Calculated properties

CsBr2F (P4/mmm) by r2SCAN+rVV10 → volume 32 Å³ per atom
NbOF3 (Imm2) by HSE06 → calculated smallest valence-to-conduction band separation at the same k-point 5.67 eV
Hf1 N2 Zn1 (P3m1) by r²SCAN → density ρ 9.37 g/cm³, energy relative to competing phases -69 meV atom⁻¹, E$_{coh}$ 5.53 eV atom⁻¹
Ca2Ni(CN2)N (P4/mbm) by r2SCAN+rVV10 → plasma frequency ratio (largest/intermediate) 11.7
Bi1 Ir1 Ti1 (F$\bar{4}$3m) by r2SCAN+rVV10 → ΔE$_{f}$ -0.5 eV atom⁻¹
Ni4Be3Si3 (Pm) by PBEsol → net magnetic moment μ 0.0 Bohr magnetons per atom
NaMgBi (P4/nmm) by r2SCAN+rVV10 → net magnetic moment μ 0.0 Bohr magnetons per atom
cubic perovskite AgTaO$_{3}$ by r2SCAN+rVV10 → density ρ 9.09 g/cm³, energy relative to competing phases 21 meV atom⁻¹, E$_{coh}$ 6.26 eV atom⁻¹; vs measured: AgTaO3 (perovskite type): density 9.244 g/cm³ (X-ray cell volume)